First-principles data

At the PET-OMAD-S (machine-learned potential) level, NaLiBe2Sb2 (P4mm) shows an energy of mixing from NaBeSb and LiBeSb in the P4/nmm structure of 19.84 meV/atom.